First-principles data

Σ7 (321) symmetric tilt boundary about [1̄11] in NiAl with the CsCl structure, with interstitial F, solute coverage 1.09 atoms/nm² by r²SCAN => expansion normal to the boundary, relative to the clean one 0.21 Å